Task: estimate the r²SCAN, Reuss's bound at 300 K result for Ni3In (space group P6_3/mmc, no. 194).
Answer: bulk modulus (Reuss bound) at 300 K calculated with r²SCAN 155.6 GPa

Q: What does r²SCAN+rVV10 give for KPb4S5 (space group I4/m, no. 87)?
A: The ΔE_f is -0.73 eV atom⁻¹.

Task: estimate the DFT-r2SCAN result for ZrAgZn (space group P6_3/mmc, no. 194).
Answer: K_0 111 GPa

Task: estimate the DFT-r2SCAN result for the CuAl3Sb2Te2 (001) surface (space group P-4m2, no. 115).
Answer: surface energy per unit area 0.30 J/m^2

Q: What does DFT-r2SCAN give for the Pd3B (001) surface (space group Pnma, no. 62)?
A: The work function φ is 4.89 eV.

Task: estimate the r²SCAN+rVV10 result for the BiFeO (100) surface (space group P2/c, no. 13).
Answer: surface energy per unit area 0.50 J/m^2

Task: estimate the Boltzmann equation in r²SCAN+rVV10 result for Cd2SnSiAs4 (space group I-4).
Answer: ratio of κ_L in the most conductive direction to that in the least conductive at 300 K (Boltzmann transport, r²SCAN) 1.10, smallest eigenvalue of the κ_L tensor at 300 K (r2SCAN-BTE) 5.59 W m⁻¹ K⁻¹, mean phonon Γ/ω (r2SCAN+vdW, 300 K) 1.3 % and average κ_L at 300 K (BTE, r2SCAN) 5.96 W m⁻¹ K⁻¹

Task: estimate the HSE06+D3 result for InSiS3 (space group P-31m, no. 162).
Answer: BTE-calculated a-axis lattice thermal conductivity κ_L at T = 300 K at the HSE06 level 6.87 W m⁻¹ K⁻¹, lattice thermal conductivity κ_b at 300 K from HSE06 BTE calculations 6.87 W m⁻¹ K⁻¹, c-axis κ_l at T = 300 K obtained by solving the BTE at the HSE06 level 2.77 W m⁻¹ K⁻¹, four-phonon scattering rate normalized to the total rate for heat-carrying phonons at 300 K (BTE at the HSE06 level) 6.3 %, HSE06 BTE lattice thermal conductivity κ_L in the best-conducting direction at 300 K 6.87 W m⁻¹ K⁻¹ and phonon mean-free-path at a normalised accumulated thermal conductivity of 0.5 at 300 K (Peierls–Boltzmann equation, HSE06) 96.4 nm

Q: What does DFT-r2SCAN give for Ag2MgMnO4 (space group P2/m) (remark: without scattering by spins)?
A: The phononic thermal conductivity κ_ph parallel to the crystallographic a axis at 300 K from the BTE at the r2SCAN level is 15.64 W m⁻¹ K⁻¹, the lattice contribution to the thermal conductivity along b at 300 K (Boltzmann transport, r2SCAN meta-GGA) is 28.40 W m⁻¹ K⁻¹, the lattice thermal conductivity κ_L in the c direction at 300 K from the phonon BTE with the r2SCAN functional is 29.71 W m⁻¹ K⁻¹, the direction-averaged phonon thermal conductivity of the isotopically pure crystal at 300 K from the Boltzmann transport equation with r2SCAN is 25.54 W m⁻¹ K⁻¹ and the max. principal κ_L (300 K, BTE, r2SCAN) is 30.97 W m⁻¹ K⁻¹.

Task: estimate the r²SCAN+U result for Mg3VO4 (space group P2/c).
Answer: MFP above which phonons contribute half of κ_L at 300 K from the Boltzmann transport equation with r²SCAN+U 43.8 nm and 4-phonon to total scattering rate ratio τ_4ph⁻¹/τ_tot⁻¹ for heat-carrying modes (phonon BTE, r2SCAN+U, 300 K) 5.6 %

Task: estimate the DFT-r2SCAN result for Li3Mg8Ag (space group C2/m).
Answer: phonon contribution to the resistivity at T = 300 K along the best-conducting axis 5.42 μΩ-cm

Task: estimate the HSE06 with spin-orbit coupling result for SnGeSe2 (space group R3m, no. 160).
Answer: k-space distance between the Weyl points nearest E_F (HSE06) 0.00 Å⁻¹ and base-10 logarithm of the electron carrier concentration per cubic centimeter at 300 K, calculated with the HSE06 hybrid functional 17.8

Q: What does Boltzmann equation in r²SCAN+U give for Mg3FeO4 (space group C2/m, no. 12) (temperature: 300)?
A: The average phonon linewidth-to-frequency ratio at 300 K from the Boltzmann transport equation with r2SCAN+U is 1.22 % and the wave-like tunneling fraction of the lattice thermal conductivity at 300 K from the Boltzmann transport equation with r2SCAN+U is 3.16 %.

Task: estimate the DFT-r2SCAN result for Ta3Mo (space group Immm, no. 71).
Answer: G 72 GPa and Young's modulus of elasticity 194 GPa

Task: estimate the r²SCAN+rVV10 result for monazite-type CaSeO4 (space group P21/c).
Answer: theoretical band gap 4.54 eV

Task: estimate the r²SCAN+rVV10 result for HfCd (space group P4/nmm).
Answer: ΔE_f -0.11 eV atom⁻¹